{"compound": "a shorted capacitor of tetragonal (P4mm) PbTiO3 (001) between RuO2-ended SrRuO3(001) electrodes", "system": "17 cation planes thick, ending in PbO, at -3% biaxial strain, cubic perovskite SrRuO3 strained to fit the film, abrupt single-domain model", "method": "RPBE on r2SCAN+rVV10 geometries", "remark": "not checked against measurements; sensitive to spin; carriers spilled into the film in r2SCAN+rVV10, so barriers and fields reflect a pinned band edge, not the interface", "out-of-plane electric field E_film (negative if opposed to the polarization P) [MV/cm]": -5.0}
{"compound": "the gas-phase dissociation WO(NH2)2 → W(NH2)2 + O", "method": "r2SCAN-D4//ωB97X-D3(BJ)", "remark": "not checked against measurements; a ground state's spin is unsure", "bond cleavage energy at 0 K [eV]": 8.10}
{"compound": "amorphous InGaZnO4 with a low mass density of 5.24 g cm⁻³", "system": "O atom (neighbours Zn at 1.85 Å (which has 4 O), Zn at 1.96 Å (4 O), In at 2.04 Å (5 O)), defect-free, melt-quenched sample 4, broadened by 1 eV, energy scale aligned to the experimental peak of ZnO", "method": "r2SCAN with a full core hole", "remark": "not checked against measurements; a learned potential made the glass", "maximum cross-section σ_max of the 1st of 3 O K-edge absorption peaks [Mb]": 0.96, "O K-edge absorption cross section at the 2nd of 3 peaks [Mb]": 0.54, "O K-edge absorption cross section at the 3rd of 3 peaks [Mb]": 0.48}
{"compound": "unpassivated silicon (100) in the p(2×2) tilted-dimer structure", "system": "N atom (in C2H6N; bonded to 2 C, and to Si of the surface) of the adsorbed product of the step SiMe3(NMe2) → SiMe3* + NMe2*, coverage 0.85 × 10¹⁴ cm⁻²", "method": "PBEsol ΔSCF on r2SCAN+rVV10 geometries", "remark": "its lab check passed, but had no case like this; the product may have lower forms", "binding energy Eb of the nitrogen 1s level with respect to the vacuum level of the surface without adsorbates (calibrated to one measured line) [eV]": 403.19}
{"compound": "monoclinic CuAl intermetallic", "space_group": "C2/m", "system": "(001) facet, outer planes as cut: Cu/Cu/Al/AlCu at depths of 0.0/0.1/1.3/1.4 Å, axes: 12.1 × 4.1 × 6.9 Å", "method": "r2SCAN+rVV10//rev-vdW-DF2", "remark": "not checked against measurements", "work function [eV]": 4.8}
{"compound": "gas-phase dissociation SeMe(iPr) → Se(iPr) + CH3", "method": "B2GP-PLYP-D3(BJ)//ωB97X-D3(BJ)", "remark": "not checked against measurements", "bond cleavage energy at 0 K [eV]": 2.57}
{"compound": "SiOCH model surface of methylated a-SiO2 (2.8 Si-CH3/nm², 1.4 OH/nm²)", "system": "reaction O-H* + Mo(MeCp)(CO)2(NO) → O-Mo(CO)2(NO)* + MeCpH (Mo(MeCp)(CO)2(NO) = dicarbonyl(methylcyclopentadienyl)(nitrosyl)molybdenum), 1.45 nm² supercell, gas pressure 10 Pa", "method": "transition-state theory on optB88-vdW//r2SCAN+rVV10", "remark": "not checked against measurements; one patch of a glass that a learned potential made; the slab may have a lower form", "Arrhenius-form activation energy for release of the gaseous product from the surface at 250 °C [eV]": 1.06, "lg(k_des/s⁻¹) for gaseous product desorption, T = 250 °C": 8.3}
{"compound": "clean Ru(0001)", "system": "reaction HfCpCl3 → Hf(C5H5)Cl2* + Cl* (HfCpCl3 = trichloro(cyclopentadienyl)hafnium) at a full inhibitor layer of acetic acid (bound by AcOH → C2H3O2* + ½ H2; 7.6 per nm²), 1.57 nm² supercell, gas pressure 10 Pa", "method": "transition-state theory on r2SCAN+rVV10", "remark": "not checked against measurements; from a constrained structure, not a true saddle; the inhibitors move aside, over an unknown barrier; with estimated vibrations", "log10(A / s⁻¹) for the reaction from the adsorbed state at 250 °C": 11.8, "lg(k/s⁻¹) for the reaction starting from the adsorbed state, 250 °C": -40.4}
{"compound": "clean W(110)", "system": "surface W atom (bonded to 10 W, and to Si and I of the adsorbate; 0.1 Å above the adsorbate-free surface's top heavy atom; one of 2 alike) beside reacted SiH2I2 (split into SiH2 (on W) and 2 × I (on W)), coverage 0.88 × 10¹⁴ cm⁻²", "method": "PBEsol ΔSCF on r2SCAN+rVV10 geometries", "remark": "its lab check passed, but had no case like this; other products may be lower", "binding energy Eb of the tungsten 4f7/2 level with respect to the Fermi energy after calibration to one experimental line [eV]": 31.26, "W 4f7/2 core-level shift with respect to the substrate line [eV]": -0.13}
{"compound": "amorphous HfO2 with 6.7 OH per 100 Å² of surface", "system": "reaction iPrOH → OiPr* + H* (by O-H scission; iPrOH = isopropanol), 1.19 nm² supercell, gas pressure 10 Pa", "method": "transition-state theory on rev-vdW-DF2//r2SCAN+rVV10", "remark": "this method missed its lab check on sticking probabilities; one patch of a glass that a learned potential made; the product can fall back, so it assumes a further step that takes 1 s; with estimated vibrations", "log10(r_net / s⁻¹) per site at 150 °C, competing reactions neglected": -2.4, "log10(r_net / s⁻¹) per site at 250 °C, competing reactions neglected": -4.5, "log10(r_net / s⁻¹) per site at 350 °C, competing reactions neglected": -5.9, "log10(r_net / s⁻¹) per site at 450 °C, competing reactions neglected": -6.9}
{"compound": "InGaZnO4:Hf (R3m, 11.1% substitution on the In site, [Hf] = 1.4×10²¹ cm⁻³)", "system": "Ga and Zn on separate crystal planes, periodically arranged neutral dopants, cell fixed to the undoped r2SCAN one, site point group m, spin-orbit interaction omitted", "method": "LAK on r2SCAN geometries", "remark": "not checked against measurements; another form is close in energy, and other methods may prefer it", "root-mean-square matrix element for electron scattering by dopants, multiplied by the cell volume, at wavevector transfer 0.73 Å⁻¹ and 1.51 eV from the band edge [eV Å³]": 38}
{"compound": "H-terminated Ge(001)-(2×1) except at the reaction site", "system": "reaction Cl* + H* → HCl(g) (recombinative desorption; both atoms leave one Ge atom) with both atoms from the first of two neighbouring top atoms that aren't dimerised (GeH-Cl and GeH-H), periodic surface cell, 2.56 nm²", "method": "r2SCAN+rVV10", "zero-point energy difference between transition state and initial state [eV]": -0.10, "ZPE contribution to the reaction energy, taken to the separated products [eV]": -0.06}
{"compound": "cubic PtAl intermetallic", "space_group": "P213", "system": "unsupported Ø 1.46 nm nanowire with [111] axial orientation, made, 98 atoms/cell, cell formula Al49Pt49, 300 K, I ∥ wire axis", "method": "r2SCAN meta-GGA", "remark": "not checked against measurements; the k-mesh may miscount a channel", "conductance in the ballistic limit [G₀]": 6.64, "G_ballistic/A [×10¹⁵ S/m²]": 0.306, "ballistic conductance per unit area normalised by its bulk value": 1.52, "relative conductivity σ/σ_bulk (constant-τ approximation, same τ for both)": 0.795}
{"compound": "polar o-phase (Pca21) Hf0.5Zr0.5O2 (001) film with 12 layers of metal ions and vacuum on both sides", "system": "polar c axis, alternating Hf/Zr layers, bare surfaces named for the polarization before relaxation", "method": "r2SCAN+rVV10", "remark": "not checked against measurements", "bulk energy of the parent phase with respect to monoclinic P21/c bulk [meV per cation]": 39.3}
{"compound": "the aqueous cleavage of the Si-O bond of C8H24O4Si4 (SMILES C[Si]1(C)O[Si](C)(C)O[Si:1](C)(C)[O:2][Si](C)(C)O1, between its mapped atoms) by OH⁻", "system": "3 further explicit waters, etchant at 1 mol/L, associative path", "method": "ωB97M-V/SMD//B3LYP-D4", "remark": "this method missed its lab check", "Gibbs free energy barrier at 25 °C (largest rise from the reactants or any preceding minimum) [kJ/mol]": 83.0, "log10 of the reaction rate per bond in 1/s from the Eyring equation at 25 °C with 1 M etchant": -1.8, "base-10 logarithm of the second-order rate constant per bond in L/(mol·s) from the Eyring equation at 25 °C and infinite dilution": -1.8}
{"compound": "amorphous In-Ga-Zn oxide (In:Ga:Zn = 2:1:1)", "system": "O atom (bonded to 1 In and 2 Zn; 3.70 Å from the defect) at an O vacancy holding one H (charge +1; as H on metal; the missing O was bonded to 3 In and 1 Zn; nearest metals In at 1.9 Å, In at 2.5 Å, Zn at 2.6 Å, In at 2.7 Å and In at 3.3 Å)", "method": "r2SCAN meta-GGA", "remark": "such values missed their lab check; a learned potential made the glass; includes a lasting rearrangement of the glass", "C_Q(¹⁷O) [MHz]": 4.03, "η (EFG)": 0.53}
{"compound": "β-Si3N4(0001) slab capped with 6.0 NH2/nm² and 6.0 NH/nm²", "system": "etch step (*N)ZrF3 + HF(g) → *NH + ZrF4(g) (HF breaking the last Zr-N back bond; once the site has reacted with 2 HF; Zr in place of the reacting Si atom; the site also has a dative bond to *NH2), supercell cross-section 1.50 nm²", "method": "transition-state theory on rev-vdW-DF2//r2SCAN+rVV10", "remark": "r2SCAN+rVV10 missed its lab check on barriers; the products lie above the transition state", "decadic logarithm of the barrier-crossing frequency per vacant site in s⁻¹ from the gas at 1 Torr and 250 °C": -0.3, "decadic logarithm of the barrier-crossing frequency per vacant site in s⁻¹ from the gas at 1 Torr and 600 °C": 0.8}
{"compound": "Al on Ta's site in a stack of amorphous HfO2 between TaN(001) electrodes", "system": "in the electrode's outer plane at interface 1, at a site bonded to 5 N + 1 O, 8.0×10¹³ per cm²", "method": "DFT (PBEsol)", "remark": "one site in one model; only its sign was checked against measurements", "change in n-type Schottky barrier height, ΔSBH_n (positive with rising EWF) [eV]": -0.03}
{"compound": "reactant complex of the gas-phase abstraction Ru(chd)(CO)3 + H → Ru(cyclo[CH2CHCHCHCHCH])(CO)3 + H2", "system": "doublet; chd: 1,3-cyclohexadiene", "method": "ωB97X-D3(BJ)", "C–H distance (bond broken in the reaction) [angstrom]": 1.11, "bond order (Mayer) of the C–H bond broken on going from reactants to products": 0.92, "interatomic distance for the H-H bond made in the reaction [angstrom]": 2.05, "MBO(H–H) for the bond made in the reaction": 0.00}
{"compound": "polar o-phase (Pca21) ZrO2 (101) film with 3 layers of metal ions and vacuum on both sides", "system": "bulk P ∥ c, clean slab, +/− faces set by P as cut", "method": "r2SCAN+rVV10", "remark": "not checked against measurements; the film left that phase as it relaxed, and what it became depends on the search", "excess normal force per unit width per face along the 5.06 Å cell edge (positive in tension) [N/m]": -1.02, "half the slab's total excess 2D stress perpendicular to the 5.06 Å lattice vector (tensile positive) [N/m]": 2.84, "abs. excess shear stress (per face, along the 5.06 Å cell axis) [N/m]": 0.12}
{"compound": "clean Ir(111)", "system": "Ti atom (bonded to 4 Cl, and to 2 Ir of the surface) of intact adsorbed TiCl4, coverage 0.98 × 10¹⁴ cm⁻²", "method": "RPBE ΔSCF on r2SCAN+rVV10 geometries", "remark": "its lab check passed, but had no case like this; its calibration, in a metal, may not carry over; less sure for a transition metal in a compound", "binding energy Eb of the titanium 2p3/2 level with respect to the Fermi energy after calibration to one experimental line [eV]": 455.17}
{"compound": "elemental Cu in bulk form", "space_group": "Fm-3m", "system": "etch reaction Cu(s) + H(Me2amd)(g) → Cu(Me2amd)(g) + 0.5 H2(g) (Me2amd = N,N'-dimethylacetamidinate)", "method": "r2SCAN+rVV10", "overall reaction energy per atom removed [eV]": 3.38}
{"compound": "hexagonal MoP (molybdenum phosphide)", "space_group": "P-6m2", "system": "unsupported Ø 0.76 nm nanowire with [0001] axial orientation, made, 10 atoms per unit cell, composition Mo5P5", "method": "r2SCAN meta-GGA", "remark": "magnetic here, unlike the bulk, perhaps spuriously", "mean change in bond length after relaxation, relative to the as-cut structure [%]": 1.4, "maximum wire width measured from nucleus to nucleus [angstrom]": 7.4}
{"compound": "anatase TiO2 with 1 Y for Ti and 1 interstitial H in 16 formula units", "system": "lowest arrangement found, stress-free", "method": "HSE06 on r2SCAN+rVV10 geometries", "remark": "the same calculation in r2SCAN+rVV10 missed its lab check; the rutile cell can't hold a distortion that may lower it; these methods wrongly put other TiO2 phases below rutile", "E_rel (rutile reference) [meV per formula unit]": -80.8}
{"compound": "a-InGaZnO (In:Ga:Zn = 1:2:1)", "system": "O atom (bonded to 1 In and 3 Ga; to 1 In and 2 Ga without the defect; 2.52 Å from the defect) at an O vacancy holding two H (charge 0; as two H on metals; the missing O was bonded to 1 Ga and 3 Zn; nearest metals Zn at 1.7 Å, Zn at 1.9 Å, Zn at 1.9 Å, Ga at 2.4 Å and In at 3.5 Å)", "method": "r2SCAN meta-GGA", "remark": "not checked against measurements; a learned potential made the glass; includes a lasting rearrangement of the glass; with the core hole its sign may differ", "initial-state O 1s core-level binding energy shift relative to the O average in the defect-free film [eV]": -0.49, "initial-state oxygen 1s core-electron binding energy minus that of the same atom without the defect [eV]": -0.07}
{"compound": "the gas-phase reaction WCl5(PMe3) → WCl5 + PMe3", "method": "a collision-limit estimate on PBE0-D3(BJ)", "remark": "not checked against measurements; spin-orbit coupling is treated only roughly", "upper limit of log10 k∞ (k∞ in s⁻¹) at 200 °C": 1.4, "upper limit of log10 k∞ (k∞ in s⁻¹) at 300 °C": 4.3, "upper limit of log10 k∞ (k∞ in s⁻¹) at 400 °C": 6.4}
{"compound": "the gas-phase dissociative ionization e⁻ + Rh(CO)4 → Rh(CO)3 + CO⁺ + 2 e⁻", "method": "PBE0-D3(BJ)//ωB97X-D3(BJ)", "remark": "not checked against measurements", "thermochemical threshold Eth(0 K) [eV]": 15.03}
{"compound": "Sc_Al–Sc_Al complex at the 180° (10-10) DW in wurtzite-phase AlN", "system": "IDB* inversion domain boundary, zigzag, net defect charge 0e, x, y, z = (0.333, 0.667, 0) and (-0.333, 0.333, 0.5) in the nonpolar parent phase, one defect in every 93 Å² of boundary", "method": "r2SCAN on r2SCAN+rVV10 geometries", "remark": "not checked against measurements", "binding energy of the defect to the domain wall, positive for attraction [eV]": 0.035, "defect energy offset between the two domains, magnitude [eV]": 0.000}
{"compound": "gaseous GeF3Br", "system": "name: bromotrifluorogermane", "method": "ωB97M-V//ωB97X-D3(BJ)", "ΔE for cation relaxation from the neutral equilibrium structure [eV]": -0.56, "ΔE for anion relaxation from the neutral equilibrium structure [eV]": -1.42}
{"compound": "cubic yttrium oxide", "system": "platinum interstitial", "method": "r2SCAN with HSE06 band edges", "remark": "a lower state may be missing; spin-orbit coupling matters here, and is left out; less sure for a partly filled d or f shell; an unsure finite-size correction; a charge may not be stable; the host's gap may be too narrow", "(4+/3+) defect level above the top of the valence band [eV]": 1.40, "(4+/3+) defect level below the bottom of the conduction band [eV]": 4.25, "(3+/2+) defect level above the top of the valence band [eV]": 1.57, "(3+/2+) defect level below the bottom of the conduction band [eV]": 4.08}
{"compound": "ζ-niobium pentoxide", "system": "hydrogen interstitial", "method": "r2SCAN with HSE06 band edges + a polaron self-interaction correction", "remark": "a lower state may be missing; the host's gap is unsure; not checked against measurements", "(+/0) defect level above the top of the valence band [eV]": 3.54, "(+/0) defect level below the bottom of the conduction band [eV]": 0.52}
{"compound": "normal spinel magnesium aluminate", "system": "copper on the aluminum site", "method": "r2SCAN with HSE06 band edges", "remark": "this method missed its lab check on levels", "ZPL of the conduction-band-to-defect transition (initial charge state 0) [eV]": 3.72, "Franck–Condon shift for electron capture at charge 0 [eV]": 1.16, "mean energy of the phonons coupled to electron capture by a center of charge 0 [meV]": 74, "lower-bound Huang-Rhys factor for capture of an electron by the defect with charge 0": 15.6, "classical energy barrier to non-radiative electron capture by the defect in charge state 0 [eV]": 1.42, "emission FWHM at 300 K for electron capture in charge state 0 [eV]": 0.73}